* amorphous SiO2 with 4.1 OH/nm², band of the Si-O stretch of OH bonded to Si (mixed with the bend of OH bonded to Si; the highest in wavenumber of 3 such; one mode per cell) at the reacting site after the step O-H* + HfCl4 → O-HfCl3* + HCl, 1.5 nm² per periodic cell: rev-vdW-DF2 (remark: such values missed their lab check in r2SCAN+rVV10; one small patch, and a learned potential made the glass; the product may have lower forms) harmonic wavenumber 1046 cm-1
* an N dangling bond (backed by two Ga and one Al) with added F near the interface of Si3N4 on the polar faces of Al0.25Ga0.75N, 1.1 Å into the Al0.25Ga0.75N from interface 2, the N face, (000-1), of Al0.25Ga0.75N against Si3N4: HISS (remark: one site in one model; the site was built around H, so may be tight; a lower structure may be missing; the passivant doesn't stay bonded at the defect; the defect moves or rebonds away from this site; not checked against measurements) passivation reaction energy (negative if exothermic) exchanging atoms with F2 molecules (Fermi level at mid-gap of Al0.25Ga0.75N) -1.65 eV, passivation reaction energy (negative if exothermic) from HF, releasing 1/2 H2 (Fermi level at mid-gap of Al0.25Ga0.75N) 1.39 eV
* a-InGaZnO (In:Ga:Zn = 10:1:1), In atom (bonded to 6 O at 2.06 to 2.29 Å) (the higher in coupling of 2 such), quenched sample no. 5, free of defects: r2SCAN (remark: such values missed their lab check, which had only other elements; a learned potential made the glass) quadrupole coupling C_Q of ¹¹⁵In 181 MHz, field-gradient asymmetry η 0.67
* a-InGaO (In:Ga = 1:5), O atom (bonded to 3 Ga; 2.55 Å from the defect) at an O vacancy holding one H (charge +1; as H on metal; the missing O was bonded to 3 Ga; nearest metals Ga at 2.0 Å, Ga at 2.1 Å, Ga at 2.2 Å, In at 3.5 Å and In at 3.7 Å): r2SCAN (remark: such values missed their lab check; a learned potential made the glass) quadrupole coupling C_Q of ¹⁷O 4.68 MHz, field-gradient asymmetry η 0.60
* HfZrO4 (Pc), vacancy of Hf, net spin 1 μB at charge -1 and 0 μB at charge -2: r2SCAN (remark: such values missed their lab check) emission width at 0 K (electron capture at charge -1) 0.59 eV
* Al(iPr-amd)Cl adsorbed on Al-terminated NiAl(100), iPr-amd: N,N'-diisopropylacetamidinate: rev-vdW-DF2 work function change on adsorption (one adsorbate per 1.49 nm²) -0.33 eV, highest harmonic wavenumber of the adsorbate 3048 cm-1
* hydroxylated (001) surface of monoclinic HfO2 with 7.6 bridging OH groups per nm², surface Hf atom (bonded to 7 O; 1.4 Å below the adsorbate-free surface's top heavy atom) beside reacted XeF2 (split into Xe (with no bond to the surface) and 2 × F (on Hf)), surface coverage 0.95 nm⁻²: PBEsol ΔSCF on r²SCAN+rVV10 geometries (remark: its lab check passed, but had no case like this; its calibration, in a metal, may not carry over; other products may be lower; less sure for a transition metal in a compound) core-level Hf 4f7/2 binding energy (from the vacuum level of the adsorbate-free surface, calibrated to one measured line) 20.77 eV
* gas-phase TS for protolytic formation of Ga(CH3O)3 from Ga(C2H5)(CH3O)2 and CH3OH with release of C2H6, on the singlet potential energy surface: ωB97X-D3(BJ) H-C distance (forming bond) 1.43 Å, H-C Mayer bond order (forming bond) 0.41
* beta-gallium oxide (#12), Ca incorporated on the Ga sublattice neighboring a native Ga interstitial, charge +1, spin 1/2, on the Ga site with 6 O at a mean 2.00 Å, about C1 symmetry, nucleus: O with 3 Ga at 1.82 to 1.84 Å, 1.82 Å from the atom with the most spin: r²SCAN on HSE06 geometries (remark: this charge is never the stable one) quadrupole coupling eQVzz/h of ¹⁷O 6.05 MHz, net spin on the atom (in its Voronoi cell) 0.054 electrons
* a free-standing (110) film of 6 cation layers cut from rutile (P42/mnm) TiO2, 2×1 cell, bare, doped with 1 Be for Ti and 1 O vacancy per 38 Å² cell, dopants in the middle layers: r²SCAN+rVV10 (remark: not checked against measurements) mean effective coordination number of Be 3.0, mean bond length of Be 1.552 Å, mean Bader charge of Be 1.73 e, shortest distance from Be to O vacancy 2.52 Å, mean change in the bond vectors far from the dopants 0.01 Å
* 4H-silicon carbide, Cl incorporated on the C sublattice neighboring Ga incorporated on the Si sublattice, 4H polytype, charge 0, on the Si site with 4 C at 1.89 to 1.90 Å and the C site with 4 Si at 1.88 to 1.90 Å, atom: Cl with 3 Si at 2.21 to 2.58 Å and 1 Ga at 2.35 Å, part of the defect: r2SCAN Bader charge of Cl (ground state) -0.86 e
* a-InGaZnO (In:Ga:Zn = 1:1:2), In atom (with a share of the trapped electrons; neighbours O at 2.10, 2.21, 2.22 and 2.64 Å; nearest metal Zn at 2.60 Å; 1.75 Å from the defect) at an O vacancy with one H 3.1 Å away (charge -1; as H on metal; the missing O was bonded to 2 Ga and 1 Zn; the metals nearest to the vacant site are In at 1.8 Å, Zn at 2.1 Å, Ga at 2.7 Å, In at 3.0 Å and Ga at 3.1 Å): r²SCAN ΔSCF (remark: not checked against measurements; a learned potential made the glass; it may ionize in a larger cell; metals trap two of the electrons, and in HSE06 such forms are almost never as stable as charge +1; without the cell's charged background, about 0.2 eV higher per unit of positive charge) core-level In 3d binding-energy shift (relative to its element's mean in the defect-free film) -0.61 eV
* CHOH/Ir(111) (methylcyclopentadienyl precoverage 1.9 nm⁻²), slab cell with a surface area of 1.61 nm²: r²SCAN+rVV10//rev-vdW-DF2 (remark: the same calculation in rev-vdW-DF2 missed its lab check on clean surfaces; the clean surface's cell may differ in width) change in adsorption energy from the clean surface (positive if weaker) 0.20 eV
* wurtzite zinc oxide, Ag incorporated on the Zn sublattice neighboring Ga incorporated on the Zn sublattice, charge 0, atom: O with 1 Ga at 1.82 Å, 2 Zn at 1.96 to 1.97 Å and 1 Ag at 2.37 Å, 1.8 Å from the defect: HSE06 ΔSCF on r²SCAN geometries (remark: such values missed their lab check) core-level O 1s binding-energy shift (relative to the perfect crystal) 0.11 eV
* CuCl2 (001), reaction Cu* + 2 Cl* + 2 Hacnac(g) → Cu vacancy + Cu(acnac)2(g) + 2 HCl(g) (acnac = 4-iminopent-2-en-2-olate) at a top Cu atom (originally bonded to 4 Cl), 1.67 nm² slab cell: HSE06-D3(BJ)//r²SCAN+rVV10 (remark: r2SCAN+rVV10 missed its lab check on which materials etch; a lower magnetic state may exist; its electronic state is in doubt) overall reaction energy per atom removed 3.25 eV
* a-InGaO (In:Ga = 1:2), O atom (bonded to 1 In and 2 Ga at 1.83 to 2.06 Å), quenched sample no. 8, free of defects: r2SCAN (remark: such values missed their lab check; a learned potential made the glass) quadrupole coupling C_Q of ¹⁷O 5.30 MHz, field-gradient asymmetry η 0.17
* the reaction CH2C* + O* → CHC* + OH* on Rh(100): r²SCAN+rVV10//rev-vdW-DF2 (remark: not checked against measurements) reaction energy (each species adsorbed separately) -0.22 eV
* hexagonal La2O3 (P-3m1), Hf on La's site next to a vacancy of La, charge -3, spin 1/2, about C1 symmetry, nucleus: La with 7 O at 2.33 to 2.75 Å, 6.8 Å from the atom with the most spin: HSE06 (remark: not fully relaxed; probably depends on the cell's size) net spin on the atom (in its Voronoi cell) 0.004 electrons, net d spin on the atom (in its PAW sphere) 0.002 electrons, net f spin on the atom (in its PAW sphere) 0.001 electrons
* SiO2 layer on the (1-100) surface of GaN, N dangling bond (backed by three Ga) (charge 0; spin moment 1 μB; 1.0 Å into the GaN from the interface; nearest its centre are N at 0.0 Å, Ga at 1.9 Å and Ga at 1.9 Å) in a stack: PBEsol on HSE06 geometries (remark: atoms' shifts narrowly missed their lab check; one small model of the interface) initial-state N 1s binding-energy shift caused by the defect (one atom 3.3 Å from the defect's centre) -0.01 eV, initial-state Ga 2p binding-energy shift caused by the defect (one atom 3.4 Å from the defect's centre) -0.03 eV, initial-state O 1s binding-energy shift caused by the defect (one atom 3.5 Å from the defect's centre) -0.12 eV, initial-state Ga 2p binding-energy shift caused by the defect (mean over 2 atoms 3.5 Å from the defect's centre) 0.01 eV
* a-InGaZnO (In:Ga:Zn = 3:2:1), H atom (neighbours Zn at 1.74 Å (which has 4 O), Zn at 1.80 Å (4 O); nearest O at 2.55 and 2.60 Å) at an O vacancy with one H 2.8 Å away (charge 0; as H on metal; the missing O was bonded to 1 In, 1 Ga and 2 Zn; the metals nearest to the vacant site are Ga at 2.0 Å, In at 2.0 Å, Zn at 2.2 Å, Zn at 2.5 Å and In at 3.6 Å): LAK on r²SCAN geometries (remark: not checked against measurements; a learned potential made the glass; it may ionize in a larger cell; this form is never the stable one in HSE06) isotropic ¹H hyperfine coupling 98 MHz, principal ¹H hyperfine value (smallest in size) 96.0 MHz, principal ¹H hyperfine value (middle in size) 96.0 MHz, principal ¹H hyperfine value (largest in size) 101 MHz
* diamond-cubic Ge (Fd-3m), Nb on Ge's site, charge +1, Nb relaxed off the site, like an interstitial beside a vacancy, no free-carrier scattering, 1e20 defects/cm³, 300 K, relaxation-time approximation: PBEsol (partly with r²SCAN force constants) + T-matrix and Boltzmann transport (remark: the same calculation in r2SCAN missed its lab check on dopants that give free carriers; rough, as its electronic state depends on the k-points; the host's gap nearly or wholly closes in this functional; rough, as an atom is too loosely held to be harmonic; the force constants are rough; sensitive to a small gap between the defect's levels) phonon frequency (below which 50% of the heat is carried) 0.57 THz, phonon mean free path (below which 50% of the heat is carried) 1300 nm
* cubic PtAl (#198), isolated 1.22 nm thick (100) slab, 10 atomic layers, both surfaces ending in Al/Pt, truncated 0.92 Å above the next Al/Pt layer, ordered top-side H adsorbate layer, 4.2 × 10¹⁴ atoms/cm²: PBEsol on rescaled r²SCAN geometries density of states at the Fermi level (per atom of the conductor) 0.233 states/(eV atom)
* zircon-type ZrSiO4, vanadium incorporated on the Zr sublattice: r²SCAN with HSE06 band edges (remark: a further charge may be stable; this method missed its lab check) highest stable charge 1 e, lowest stable charge -2 e
* amorphous In-Zn oxide (In:Zn = 1:3), O atom (bonded to 3 In and 1 Zn; 3.88 Å from the defect) at interstitial H (charge -1; as a hydroxyl; nearest metals Zn at 2.4 Å, Zn at 2.9 Å, In at 2.9 Å, Zn at 2.9 Å and In at 3.0 Å): LAK on r²SCAN geometries (remark: such values missed their lab check; a learned potential made the glass; it may ionize in a larger cell; metals trap two of the electrons, and in HSE06 such forms are almost never as stable as charge +1; includes a lasting rearrangement of the glass) quadrupole coupling C_Q of ¹⁷O 3.75 MHz